Computed values

crystal & symmetry & system & theory & remark & result \\
\hline
surface-fluorinated monoclinic HfO₂(-111) (F coverage: 18.3 atoms/nm²) & - & ligand transfer F* + PCl3 → Cl* + PFCl2, which hands Cl to a top Hf atom (originally bonded to 5 F and 3 O), 1.31 nm² supercell & HSE06-D3(BJ)//r2SCAN+rVV10 & not checked against measurements; other bonds change too; the product has a lower form; the starting site has a lower form; the surface is metastable, as it has a lower form & reaction energy from the separated reactants to the separated products 0.87 eV; product desorption energy 0.80 eV \\
one nitrogen atom introduced into the amorphous Ta₅₀N₃₂O₁₈ structure & - & no ZPVE, mean of per-cell values & RPBE on rescaled r2SCAN geometries & not checked against measurements; a site's energy may be too low, if the glass itself settled; a most stable site has a host atom moved to another place, and a lower one may have been missed; a cell of the glass isn't fully settled; a learned potential made the glass & solution energy per atom at the energetically most favourable site, relative to N₂(g) -1.77 eV \\
HfB₂ & P6/mmm & vacancy-assisted scandium migration, Hf-site substitutional–vacancy pair, vacancy also on the Hf site & RPBE on r2SCAN geometries & the same calculation in r2SCAN missed its lab check; may not be converged with the cell's size & Q at fixed vacancy concentration 6.37 eV \\
reaction of WOF₂I₂ with HI to form WOFI₃ and HF in the gas phase & - & - & CCSD(T)//ωB97X-D3(BJ) & the same calculation in ωB97M-V missed its lab check on activation energies; its basis overbinds saddles with such heavy atoms, so the barrier is probably too low & enthalpy of activation at 298 K (singlet pathway, from separated reactants) 56.2 kJ/mol \\